Computed values

Crystal & Symmetry & Case & Method & Remark & Result \\
\hline
Rh(CH2CHCH2)3(a) → Rh(CH2CHCH2)2(a) + CH2CHCH2(a) on oxygen-precovered rhodium (111) at 10.2 O nm⁻² & - & 1.57 nm² of surface per periodic cell & r2SCAN+rVV10//rev-vdW-DF2 & the same calculation in rev-vdW-DF2 missed its lab check on clean surfaces' barriers; an adsorbed state may be short-lived; the path may rise further; only an estimate, as no saddle converged; the slab's lower magnetic state isn't used & Ea from the adsorbed reactant 0.21 eV \\
sinoite (Si2N2O) & - & Sc dopant on a Si site, q = -1 & r²SCAN & such values missed their lab check; the frozen core may make Si's shifts 10 to 20% too large & silicon 2p initial-state core-level shift (CLS) in binding energy with respect to the pristine crystal, for the one atom with the lower value among 2 inequivalent types 3.0 Å from the center of the defect -0.99 eV; initial-state Si 2p core-level binding energy shift relative to the pristine crystal for an atom 3.0 Å from the defect center (higher value of 2 inequivalent site types at that distance) -0.90 eV; mean Si 2p BE shift vs. defect-free bulk in the initial-state approximation (2 atoms 3.1 Å from the defect centre, lower-valued of 2 groups at this distance) -0.96 eV; initial-state Si 2p core-level binding energy shift relative to the pristine crystal for an atom 3.1 Å from the defect center (higher value of 2 inequivalent site types at that distance) -0.90 eV; Si 2p initial-state CLS (binding-energy scale, perfect-crystal reference) of one atom at a distance of 3.2 Å from the defect centre -1.08 eV; Si 2p initial-state CLS (binding-energy scale, perfect-crystal reference) of one atom at a distance of 3.3 Å from the defect centre -0.90 eV \\
product complex of the gas-phase ligand exchange Mo((CH3)3CN)2(N(CH3)2)2 + SiH2Cl2 → MoH((CH3)3CN)2(N(CH3)2) + SiHCl2N(CH3)2 & - & S = 0 & PW6B95-D3(BJ)//ωB97X-D3(BJ) & not checked against measurements & H − H(separated reactants) at 298 K -65.1 kJ mol⁻¹ \\
adsorbed Ir(cyclo[CCH2CH2CHCHCH2CH2CH])(EtCp) on the Ir(100) slab & - & - & r2SCAN+rVV10//rev-vdW-DF2 & the same calculation in rev-vdW-DF2 missed its lab check; an adsorbate's ring lies on the surface, and has nearly left its metal & formation energy referenced to solid Ir and gas-phase CH4 and H2 11.84 eV \\
(101)-oriented α-cristobalite SiO2 with a single-silanol surface concentration of 4.9 × 10¹⁴ cm⁻² & - & surface O atom (bonded to H and Si, and to Mn of the adsorbate; 0.1 Å above the adsorbate-free surface's top heavy atom) beside the adsorbed product of the step O-H* + MnCp2 → O-Mn(C5H5)* + CpH, at a coverage of 0.61/nm² & r2SCAN+rVV10 & the product may have lower forms & bond length d(O-H) 0.96 angstrom; bond length d(O-Si) 1.65 angstrom; O–Mn(ads) bond length 2.31 angstrom \\
Cu & Fm-3m & ordered alloy with Pb on 1 of 16 Cu sites, neutral Cu15Pb cell of symmetry Im-3m, in tension along [110], other stresses relaxed & r²SCAN & - & true stress at 10% elongation 2.64 GPa \\
amorphous phase of Y2Si2O7 & - & reaction Si-O + NH3 → Si-NH2 + H-O of one molecule with one Si-O bond, one representative site: d(Si–O) = 1.64 Å, attacked Si neighbors 4 O, leaving O neighbors 1 Si + 2 Y, ∠Si–O–X = 121°, 128° from this bond & rev-vdW-DF2 on r2SCAN+rVV10 geometries & barely checked against measurements; a learned potential made the glass; other bonds change too; probably about 0.2 eV too low, to judge by coupled cluster on molecules; the search is unsure in glasses with a metal; the highest of 4 saddles; the H passes by way of another atom; includes the molecule's move from another atom, where it may react more easily; a higher saddle may lie on the way & ETS − E(lowest state of the molecule beside the bond) 2.21 eV \\
hydroxylated α-Al2O3(0001), with 15.3 bridging OH per nm² & - & Al atom (in C4H10AlO; bonded to O and C, and to 3 O of the surface) of the adsorbed product of the step O-H* + AlMe2(OiPr) → O-AlMe(OiPr)* + CH4, coverage 0.73 per nm² & r2SCAN on r2SCAN+rVV10 geometries & the product may have lower forms & ground-state Bader charge of Al 2.45 e; Al Bader charge (core-hole state, incl. hole charge) 2.77 e; adsorbate's uptake of Bader electrons in response to core ionisation (overstates the charge transfer) 0.31 \\
Ti(CH3)2Cp2 adsorbed on Si/Ti-terminated C54-TiSi2(131) (axes a < b < c) & - & - & rev-vdW-DF2 & - & d_min(C–Ti), adsorbate C to surface Ti 2.43 angstrom; longest Ti-C bond length in the adsorbate 2.42 angstrom; longest intra-adsorbate C-C bond length 1.43 angstrom \\
β-Ga2O3 & - & pair made of a Ge dopant on a Ga site and a Fe dopant on a Ga site, charge +1, spin 5/2, on the Ga site with 4 O at a mean 1.84 Å and the Ga site with 6 O at a mean 2.00 Å, about C1 symmetry, nucleus: Ge with 4 O at 1.75 to 1.77 Å, part of the defect, 3.51 Å from the atom with the most spin & r2SCAN on HSE06 geometries & the sign means little, as η is near 1 & ⁷³Ge quadrupolar coupling constant 18.8 MHz \\
RuCp2 adsorbed on bare W(110) & - & coverage 0.88 per nm², intact & r2SCAN+rVV10 & partly dissociated, with a bond stretched by over 18% & deformation energy of the surface 0.38 eV; adsorbate preparation energy 8.16 eV; adsorbate-surface interaction energy E_int at the adsorbed geometry -12.65 eV \\
migration of Ti along a Σ3 [1-10](112) symmetric tilt grain boundary in fcc-Al & - & - & PBEsol & the same calculation in r2SCAN missed its lab check & diffusion activation energy along [1-10], including any defect formation 1.59 eV; diffusion activation energy along [11-1], including any defect formation 1.88 eV; activation energy difference relative to bulk diffusion, along the easiest direction -0.67 eV; effective boundary activation energy with segregation, Qgb + E_seg, minus the bulk activation energy (lowest-Q direction) -0.76 eV \\
TiN(111) capped by a complete NH layer occupying the next N layer's sites & - & reaction N-H* + ZrCp(NMe2)3 → N-Zr(C5H5)(NMe2)2* + HNMe2 (first ligand exchange), cell cross-section 0.93 nm² parallel to the surface & rev-vdW-DF2//r2SCAN+rVV10 & r2SCAN+rVV10 missed its lab check on barriers; a lower path may exist; crowded by its periodic images & forward reaction barrier from the adsorbed state 1.59 eV; transition state energy with respect to the isolated reactants 0.78 eV; reverse barrier from the adsorbed products 0.17 eV \\
amorphous ternary oxide containing indium and gallium in a mole ratio of 2 to 1 & - & O atom (bonded to 3 In and 1 Ga; 3.95 Å from the defect) at interstitial H (charge -1; as a hydroxyl; nearest metals Ga at 2.4 Å, In at 2.5 Å, In at 2.7 Å, In at 2.9 Å and In at 3.0 Å) & HSE06 on r2SCAN geometries & such values missed their lab check; a learned potential made the glass; the structure isn't a minimum in HSE06; it may ionize in a larger cell; metals trap two of the electrons, and in HSE06 such forms are almost never as stable as charge +1 & ¹⁷O QCC (C_Q) -2.30 MHz \\
ZrHfO4 & Pc, No. 7 & pair made of a N dopant on an O site and an Al dopant on a Hf site, polar orthorhombic phase, Hf and Zr in alternate (001) planes, charge +3, spin 1/2, on the O site with 2 Hf and 1 Zr at a mean 2.11 Å, about C1 symmetry, nucleus: N with 2 O at 1.32 to 1.34 Å and 1 Al at 1.94 Å, part of the defect and with the most spin & HSE06 & - & isotropic ¹⁴N hfcc 44.0 MHz; axial part b of the ¹⁴N hyperfine interaction (A∥ = a_iso + 2b) 35.3 MHz; ¹⁴N nuclear quadrupole coupling constant 4.80 MHz; EFG asymmetry parameter η 0.47; spin density integrated over the atom's Voronoi cell 0.578 electrons; s-orbital spin population in the atom's PAW sphere 0.022 electrons \\
ZnGaInO4 & P2/m, No. 10 & pair made of an In vacancy defect and a Mg dopant on a Zn site, cation-ordered structure, In site coordinated by 6 O, average distance 2.19 Å, total magnetic moment 2 μB for q = -1 and 1 μB for q = -2 & r²SCAN & the same atoms are lower as another defect; from an extrapolated curve; such values missed their lab check & E(q = -1, Req of q = -2) − E(q = -1, Req of q = -1) 0.34 eV; dimensionless Huang–Rhys coupling constant S for the defect relaxing in charge state -1 from its charge -2 geometry 7.4 \\
clean Mo(110) surface & - & band of the antisymmetric deformation of CH3 bonded to C (one mode per cell) at the reacting site before the step Et* + H* → C2H6 (earlier: C2H6 dissociates at a bond to H), cell covering 1.1 square nanometres & PBEsol & such values missed their lab check in r2SCAN+rVV10 & ω_harm 1255 cm-1 \\
HCO adsorbed on Ru(0001) precovered with 5.9 Cl per nm² & - & 1.02 nm² cell & optB88-vdW//rev-vdW-DF2 & the same calculation in rev-vdW-DF2 missed its lab check on clean surfaces & energy of formation from CH4(g), H2O(g) and H2(g) 1.28 eV \\
Si(NHSiH3)2F-NHSiH3 + CH3COOH in aqueous solution, Si-N bond cleavage (silicon nitride cluster model) & - & 3 additional explicit H₂O, etchant at 1 mol L⁻¹, alternative pathway (associative) rather than the lowest found & PBE0-D3(BJ)/SMD//B3LYP-D4 & this method missed its lab check; ωB97M-V's Si-N barriers are far below those from measured etch rates & overall free-energy barrier ΔG‡ (25 °C, largest climb from the reactants or any earlier minimum) 56.8 kJ mol⁻¹ \\
cadmium-doped InAlP2 (P-4m2) with [Cd_In] = 1.4×10²¹ cm⁻³ (12.5% of that sublattice) & - & ordered alloy phase, periodic dopants in the neutral charge state, undoped r2SCAN lattice vectors, spin-orbit effects omitted & TASK on r2SCAN geometries & not checked against measurements & conduction valley energy at k = 0.21·Z (from Γ) relative to the CBM in the undoped host 0.108 eV; change upon doping in the energy offset from the CBM of the conduction valley at fractional position 0.21 on the path from Γ to Z 0.004 eV; separation of the R conduction valley above the conduction band edge in the pristine host 0.102 eV; doping-induced change in the energy of the R-point electron valley above the conduction band edge 0.009 eV \\
amorphous Si44O66 cell representing SiOₓ at x = 1.5 & - & one triplet O2 molecule, lowest-energy interstitial site of one cell, centre 2.83 Å from the nearest pristine host atom, shortest nonbonded contact O···O 2.88 Å, static configuration & r2SCAN+rVV10 & the glass is a bond-switching model; the search can miss sites where the gas takes an electron or reacts & total Bader charge of the molecule -0.02 e; ratio of the molecule's spin magnetic moment to its gas-phase value 0.99; length of the intramolecular bond (r_intra) 1.224 angstrom; maximum atomic displacement of the glass 0.07 angstrom; distortion energy of the glass matrix 0.01 eV \\
amorphous Al2O3/amorphous InGaZn4O7 heterostructure & - & O vacancy (charge 0; 1.0 Å into the amorphous InGaZn4O7 from the interface; nearest its centre are Ga at 1.7 Å, Zn at 1.7 Å and O at 2.9 Å) in a stack & PBEsol on HSE06 geometries & atoms' shifts narrowly missed their lab check; one small model of the interface; includes a wider rearrangement of the stack; atoms move off their sites & defect-induced O 1s core-level binding energy shift (initial-state approximation, single atom at 3.4 Å from the defect centre, 2nd highest in value of 3 groups there) -0.04 eV; defect-induced O 1s XPS binding energy shift in the initial-state approximation for the one atom of the highest-valued of 3 types located 3.4 Å from the center of the defect 0.61 eV; defect-induced Al 2p BE shift in the initial-state approximation (one atom, 3.5 Å from the defect center) -0.01 eV; defect-induced O 1s BE shift in the initial-state approximation (one atom, 3.5 Å from the defect center) -0.20 eV; defect-induced Zn 2p BE shift in the initial-state approximation (one atom, 3.5 Å from the defect center) 0.14 eV \\
AlN & - & Ni dopant on an Al site, charge +1, spin 1, about C3v symmetry, nucleus: Ni with 4 N at 1.89 to 1.93 Å, part of the defect and with the most spin & r2SCAN on HSE06 geometries & may be spin-contaminated & spin density integrated over the atom's Voronoi cell 1.395 electrons \\
amorphous ternary oxide containing gallium and zinc in a mole ratio of 1 to 2 & - & O atom (neighbours Ga at 1.86 Å (which has 4 O), Zn at 2.01 Å (4 O), Zn at 2.01 Å (4 O), Zn at 2.18 Å (4 O); 2.73 Å from the defect) at an O vacancy (charge +2; the missing O was bonded to 4 Zn; nearest metals Zn at 2.1 Å, Zn at 2.4 Å, Zn at 2.5 Å, Zn at 2.9 Å and Ga at 3.0 Å), broadening = 1 eV, energy calibrated to expt. ZnO peak & r2SCAN with half a core hole & such values missed their lab check; a learned potential made the glass; includes a lasting rearrangement of the glass & O K-edge absorption onset at a cross section of 0.25 Mb 531.90 eV; spectral centroid Ec of the oxygen K-edge absorption in the range 528 to 548 eV 538.79 eV; position of the 1st of 2 absorption peaks at the O K edge 535.4 eV; absorption peak position E_peak at the O K edge (peak 2 of 2) 537.7 eV \\
amorphous ternary oxide containing gallium and zinc in a mole ratio of 5 to 1 & - & Ga atom (bonded to 4 O; 2.62 Å from the defect) at interstitial H (charge -1; as H on metal; nearest metals Ga at 1.5 Å, Ga at 2.4 Å, Ga at 2.6 Å, Ga at 3.0 Å and Ga at 3.1 Å) & r²SCAN & not checked against measurements; a learned potential made the glass; usually not the lowest form at this charge; without the cell's charged background, about 0.2 eV higher per unit of positive charge; with the core hole its sign may differ & initial-state Ga 1s binding energy relative to the average for gallium in the defect-free film -0.53 eV; defect-induced initial-state shift in the Ga 1s binding energy of the same atom 0.07 eV \\
polar orthorhombic (Pca21) ZrO2 with Ga on 6.25% of the cation sites and compensating vacancies on 1.56% of the O sites & - & (001)-oriented film at +3% biaxial strain, single Zr30Ga2O63 special quasirandom structure, lowest unconstrained polarization-switching path found for 32 formula units & PBEsol & not checked against measurements; the polar phase is strongly distorted & ferroelectric switching energy barrier 45.4 meV per formula unit \\
zinc-blende InP & F-43m & N on P's site next to a vacancy of P, in its lowest form at each charge & DD-r2SCAN & - & ΔV_rel (q = +1, EF = EV) -32.2 Å³; relaxation volume of the defect with charge +1, electron chemical potential at the CBM -18.2 Å³; biaxial strain coefficient of the defect formation energy ((001) plane, tensile positive), lowest value over all orientations, charge state +1, Fermi energy at the valence-band edge 77 meV/%; upper bound over defect orientations of the formation energy change per unit tensile biaxial strain in the (001) plane, charge +1, Fermi level at VBM 181 meV/%; minimum ∂E_form/∂ε over orientations, uniaxial tension along [110] with lateral relaxation, charge state +1, Fermi level at Ev 15 meV/%; upper limit over orientations of the formation energy vs. tensile strain slope, uniaxial stress along [110], charge +1, Fermi energy at the valence band edge 131 meV/% \\
MoS2 monolayer & - & one impact of a neutral 25 eV Kr atom, incidence along the surface normal, impact parameters of 1.44 Å and 1.89 Å with respect to two first-layer S atoms, surface temperature 0 K, depth counted downward from the top host atom & r2SCAN molecular dynamics & one trajectory, not a mean & ΔE_pot(t = 395.8 fs) 8.52 eV \\
ZnO & - & K dopant on a Zn site, q = -1 & r²SCAN & - & K–O distance to the 3 nearest O neighbors 2.41 angstrom; radial force constant kr between K and each of its 3 nearest O neighbours 4.3 eV/Å²; 4th shortest K–O interatomic distance 2.46 angstrom; K–O stretching force constant for the 4th nearest O atom 3.6 eV/Å² \\
aqueous-phase reaction Si(OSiH3)2(OH)-OH + OH⁻ breaking the Si-O bond (cluster model of SiO2) & - & 3 additional explicit water molecules, 1 M etchant, associative mechanism & PBE0-D3(BJ)/SMD//B3LYP-D4 & this method missed its lab check & Gibbs free energy of the reactant complex relative to the separated reactants at 25 °C -16.4 kJ mol⁻¹; activation free energy ΔG‡ from the isolated reactants to TS1 at 25 °C (H transfer with formation of the Si-O bond) 48.0 kJ mol⁻¹; Gibbs free energy of the intermediate (adduct) relative to the separated reactants at 25 °C 14.0 kJ mol⁻¹; Gibbs free energy ΔG at 25 °C of the second transition state, in which the Si–O bond breaks and H is transferred, referenced to infinitely separated reactants 45.5 kJ mol⁻¹; relative Gibbs energy of the post-reaction complex (25 °C, separated reactants as zero) -12.6 kJ mol⁻¹ \\
monoclinic HfO2 & - & pair made of a W dopant on a Hf site and a Lu dopant on a Hf site, charge -1, spin 1, about C1 symmetry, nucleus: Hf with 7 O at 2.00 to 2.28 Å, 3.39 Å from the atom with the most spin & DD-PBE0 on HSE06 geometries & - & spin density integrated over the atom's Voronoi cell 0.011 electrons \\
HfF4(100) with one added HfF4 unit & - & added Hf atom (originally bonded to 6 F) carrying 4 H (the surface has 4 F fewer), 1.52 nm² cell & r2SCAN+rVV10 & - & atomic charge of Hf from Bader analysis 2.52 e; total ligand charge by Bader partitioning -2.11 e; outward relaxation of the Hf atom -0.48 angstrom; minimum Hf-surface bond length 2.09 angstrom; number of bonds still linking the Hf atom to the surface 2 \\